DFT results

1. Co(CH$_{2}$CHCH$_{2}$)(CO)$_{3}$ + TiCl$_{4}$ → CoCl(CO)$_{3}$ + Ti(CH$_{2}$CHCH$_{2}$)Cl$_{3}$ ligand-exchange transition state in the gas phase, singlet path, step 2 of 2: ωB97X-D3(BJ) cobalt–carbon distance for the bond that the reaction cleaves 3.07 Å, Mayer bond order of the reaction's scissile Co–C bond 0.11, titanium–chlorine distance for the bond that the reaction cleaves 2.49 Å, Mayer bond order of the reaction's scissile Ti–Cl bond 0.54, cobalt–chlorine distance for the bond that the reaction forms 2.24 Å, Mayer bond order (MBO) of the Co–Cl bond created during the reaction 0.65
2. transition state of the gas-phase ligand exchange CoCp2 + Al(CH3)3 → Co(CH3)Cp + Al(CH3)2Cp, doublet path, step 2 of 2: ωB97X-V (remark: spin-contaminated) cobalt–carbon distance for the bond that the reaction cleaves 2.28 Å, Mayer bond order of the reaction's scissile Co–C bond 0.82, aluminum–carbon distance for the bond that the reaction cleaves 3.05 Å, Mayer bond order of the reaction's scissile Al–C bond 0.09, cobalt–carbon distance for the bond that the reaction forms 1.95 Å, Mayer bond order (MBO) of the Co–C bond created during the reaction 0.98